| crystal | case | theory | remark | result |
|---|---|---|---|---|
| amorphous phase of In-Ga-Zn-O with 1:1:4 cation stoichiometry | O atom (bonded to 1 In, 1 Ga and 2 Zn at 1.98 to 2.22 Å), defect-free, quenched sample 6 | HSE06 on r2SCAN geometries | such values missed their lab check; a learned potential made the glass | ¹⁷O QCC (C_Q) 1.69 MHz |
| gallium zinc oxide (amorphous, 1 Ga per 5 Zn) | O atom (bonded to 4 Zn; 2.84 Å from the defect) at an O vacancy (charge +2; the missing O was bonded to 4 Zn; nearest metals Zn at 1.9 Å, Zn at 2.0 Å, Zn at 2.3 Å, Zn at 2.4 Å and Ga at 2.9 Å) | LAK on r2SCAN geometries | such values missed their lab check; a learned potential made the glass | ¹⁷O QCC (C_Q) -2.38 MHz |
| amorphous phase of In-Ga-Zn-O with 3:1:1 cation stoichiometry | O atom (bonded to 3 In at 1.99 to 2.13 Å), defect-free, quenched sample 6 | r²SCAN | such values missed their lab check; a learned potential made the glass; the sign means little, as η is near 1 | ¹⁷O QCC (C_Q) 4.62 MHz; quadrupolar asymmetry parameter ηQ 0.97 |
| indium gallium oxide (amorphous, 1 In per 5 Ga) | O atom (bonded to 3 Ga; 3.10 Å from the defect) at interstitial H (charge -1; as a hydroxyl; nearest metals Ga at 2.5 Å, Ga at 2.5 Å, Ga at 2.6 Å, Ga at 2.6 Å and Ga at 2.9 Å) | r²SCAN | such values missed their lab check; a learned potential made the glass; metals trap two of the electrons, and in HSE06 such forms are almost never as stable as charge +1; includes a lasting rearrangement of the glass | ¹⁷O QCC (C_Q) 5.12 MHz; quadrupolar asymmetry parameter ηQ 0.42 |
| amorphous Ga2O3 | O atom (bonded to 3 Ga at 1.85 to 1.95 Å) (the 3rd highest in coupling of 3 such), defect-free, quenched sample 6 | HSE06 on r2SCAN geometries | such values missed their lab check; a learned potential made the glass | ¹⁷O QCC (C_Q) 2.42 MHz |
| indium gallium oxide (amorphous, 1 In per 2 Ga) | O atom (bonded to 1 In and 2 Ga; 3.16 Å from the defect) (the lower in coupling of 2 such) at interstitial H (charge +1; as a hydroxyl; nearest metals Ga at 2.5 Å, In at 2.9 Å, In at 2.9 Å, Ga at 3.0 Å and Ga at 3.2 Å) | HSE06 on r2SCAN geometries | such values missed their lab check; a learned potential made the glass; the structure isn't a minimum in HSE06; the sign means little, as η is near 1 | ¹⁷O QCC (C_Q) 4.66 MHz |
| indium gallium oxide (amorphous, 2 In per 1 Ga) | O atom (bonded to 2 In and 1 Ga; to 2 In and 2 Ga without the defect; 1.67 Å from the defect) at interstitial H (charge -1; as a hydroxyl; nearest metals Ga at 2.4 Å, In at 2.5 Å, In at 2.6 Å, In at 2.6 Å and In at 2.9 Å) | HSE06 on r2SCAN geometries | such values missed their lab check; a learned potential made the glass; it may ionize in a larger cell; metals trap two of the electrons, and in HSE06 such forms are almost never as stable as charge +1 | ¹⁷O QCC (C_Q) 3.37 MHz |
| amorphous phase of In-Ga-Zn-O with 4:1:1 cation stoichiometry | O atom (bonded to 2 In and 1 Ga at 1.99 to 2.09 Å), defect-free, quenched sample 5 | HSE06 on r2SCAN geometries | such values missed their lab check; a learned potential made the glass | ¹⁷O QCC (C_Q) 6.34 MHz |
| amorphous phase of In-Ga-Zn-O with 2:1:1 cation stoichiometry | O atom (bonded to 1 Ga and 2 Zn; 3.71 Å from the defect) at an O vacancy (charge +2; the missing O was bonded to 3 In and 1 Ga; nearest metals In at 2.2 Å, In at 2.3 Å, Ga at 2.4 Å, In at 2.5 Å and In at 3.3 Å) | HSE06 on r2SCAN geometries | such values missed their lab check; a learned potential made the glass | ¹⁷O QCC (C_Q) 5.64 MHz |
| indium gallium oxide (amorphous, 3 In per 1 Ga) | O atom (bonded to 1 In and 2 Ga; 3.23 Å from the defect) at an O vacancy (charge +2; the missing O was bonded to 3 In; nearest metals In at 2.4 Å, In at 2.6 Å, In at 2.8 Å, In at 2.8 Å and Ga at 2.9 Å) | r²SCAN | such values missed their lab check; a learned potential made the glass | ¹⁷O QCC (C_Q) 6.10 MHz; quadrupolar asymmetry parameter ηQ 0.18 |
| gallium zinc oxide (amorphous, 1 Ga per 2 Zn) | O atom (bonded to 1 Ga and 3 Zn; 3.15 Å from the defect) (the lower in coupling of 2 such) at an O vacancy (charge 0; the missing O was bonded to 1 Ga and 3 Zn; nearest metals Zn at 1.4 Å, Zn at 1.8 Å, Zn at 1.8 Å, Ga at 3.2 Å and Zn at 3.2 Å) | LAK on r2SCAN geometries | such values missed their lab check; a learned potential made the glass; includes a lasting rearrangement of the glass; the sign means little, as η is near 1 | ¹⁷O QCC (C_Q) 2.76 MHz |
| amorphous phase of In-Ga-Zn-O with 4:2:3 cation stoichiometry | O atom (bonded to 1 In and 2 Ga; 2.84 Å from the defect) at an O vacancy with one H 2.2 Å away (charge -1; as H on metal; the missing O was bonded to 1 In, 1 Ga and 2 Zn; the metals nearest to the vacant site are Zn at 1.4 Å, Ga at 1.5 Å, Zn at 2.0 Å, In at 2.4 Å and Zn at 3.4 Å) | r²SCAN | such values missed their lab check; a learned potential made the glass; it may ionize in a larger cell; metals trap two of the electrons, and in HSE06 such forms are almost never as stable as charge +1 | ¹⁷O QCC (C_Q) 5.32 MHz; quadrupolar asymmetry parameter ηQ 0.51 |
| gallium zinc oxide (amorphous, 1 Ga per 1 Zn) | O atom (bonded to 2 Ga and 1 Zn at 1.81 to 1.89 Å), defect-free, quenched sample 8 | HSE06 on r2SCAN geometries | such values missed their lab check; a learned potential made the glass | ¹⁷O QCC (C_Q) 5.63 MHz |
| amorphous In-Zn oxide (In:Zn = 1:1) | O atom (bonded to 2 In and 2 Zn; 3.49 Å from the defect) at an O vacancy (charge 0; the missing O was bonded to 1 In and 3 Zn; nearest metals In at 1.5 Å, Zn at 1.9 Å, Zn at 2.2 Å, Zn at 2.9 Å and Zn at 3.3 Å) | HSE06 on r2SCAN geometries | such values missed their lab check; a learned potential made the glass | ¹⁷O QCC (C_Q) -3.76 MHz |
| amorphous phase of In-Ga-Zn-O with 10:1:1 cation stoichiometry | O atom (bonded to 3 In; 1.92 Å from the defect) at two interstitial H from a split H2 (charge 0; as one H on metal and a hydroxyl; the metals nearest to either H are In at 1.9 Å, In at 2.0 Å, In at 2.5 Å, In at 2.6 Å and In at 2.7 Å) | r²SCAN | such values missed their lab check; a learned potential made the glass; the sign means little, as η is near 1 | ¹⁷O QCC (C_Q) -4.04 MHz; quadrupolar asymmetry parameter ηQ 0.93 |
| amorphous phase of In-Ga-Zn-O with 3:2:1 cation stoichiometry | O atom (bonded to 2 In and 2 Ga; 2.59 Å from the defect) at an O vacancy holding one H (charge +1; as H on metal; the missing O was bonded to 2 In, 1 Ga and 1 Zn; nearest metals Ga at 1.8 Å, Zn at 2.1 Å, In at 2.2 Å, In at 2.5 Å and In at 3.4 Å) | HSE06 on r2SCAN geometries | such values missed their lab check; a learned potential made the glass | ¹⁷O QCC (C_Q) -2.04 MHz |
| indium zinc oxide (amorphous, 5 In per 1 Zn) | O atom (bonded to 3 In at 2.05 to 2.20 Å), defect-free, quenched sample 5 | HSE06 on r2SCAN geometries | such values missed their lab check; a learned potential made the glass | ¹⁷O QCC (C_Q) 5.12 MHz |
| amorphous In2O3 | O atom (bonded to 4 In at 2.18 to 2.28 Å) (the lower in coupling of 2 such), defect-free, quenched sample 5 | HSE06 on r2SCAN geometries | such values missed their lab check; a learned potential made the glass; the sign means little, as η is near 1 | ¹⁷O QCC (C_Q) -2.38 MHz |
| amorphous phase of In-Ga-Zn-O with 2:3:1 cation stoichiometry | O atom (bonded to 2 In and 1 Ga; 3.38 Å from the defect) at an O vacancy (charge +2; the missing O was bonded to 3 In and 1 Ga; nearest metals In at 2.4 Å, In at 2.4 Å, In at 2.5 Å, Ga at 2.6 Å and Ga at 2.6 Å) | HSE06 on r2SCAN geometries | such values missed their lab check; a learned potential made the glass; includes a lasting rearrangement of the glass | ¹⁷O QCC (C_Q) 5.79 MHz |
| indium gallium oxide (amorphous, 1 In per 1 Ga) | O atom (bonded to 2 In and 2 Ga; 3.53 Å from the defect) at an O vacancy holding one H (charge +1; as H on metal; the missing O was bonded to 2 In and 2 Ga; nearest metals Ga at 2.1 Å, In at 2.2 Å, Ga at 2.4 Å, In at 2.9 Å and In at 3.4 Å) | r²SCAN | such values missed their lab check; a learned potential made the glass; the structure isn't a minimum in HSE06 | ¹⁷O QCC (C_Q) -3.39 MHz; quadrupolar asymmetry parameter ηQ 0.42 |
| indium zinc oxide (amorphous, 1 In per 3 Zn) | O atom (bonded to 1 In and 3 Zn at 1.92 to 2.20 Å), defect-free, quenched sample 6 | HSE06 on r2SCAN geometries | such values missed their lab check; a learned potential made the glass | ¹⁷O QCC (C_Q) 3.00 MHz |
| amorphous phase of In-Ga-Zn-O with 1:4:1 cation stoichiometry | O atom (bonded to 1 In, 2 Ga and 1 Zn at 1.87 to 2.18 Å), defect-free, quenched sample 7 | r²SCAN | such values missed their lab check; a learned potential made the glass | ¹⁷O QCC (C_Q) -2.11 MHz; quadrupolar asymmetry parameter ηQ 0.78 |
| amorphous phase of In-Ga-Zn-O with 1:3:6 cation stoichiometry | O atom (bonded to 1 In, 1 Ga and 1 Zn; 3.21 Å from the defect) at an O vacancy holding one H (charge +1; as H on metal; the missing O was bonded to 1 Ga and 2 Zn; nearest metals Zn at 1.8 Å, Ga at 1.8 Å, Ga at 2.8 Å, Zn at 2.9 Å and Zn at 3.4 Å) | HSE06 on r2SCAN geometries | such values missed their lab check; a learned potential made the glass | ¹⁷O QCC (C_Q) 5.14 MHz |
| indium zinc oxide (amorphous, 1 In per 5 Zn) | O atom (bonded to 1 In and 3 Zn at 1.93 to 2.23 Å), defect-free, quenched sample 6 | r²SCAN | such values missed their lab check; a learned potential made the glass | ¹⁷O QCC (C_Q) -1.83 MHz; quadrupolar asymmetry parameter ηQ 0.41 |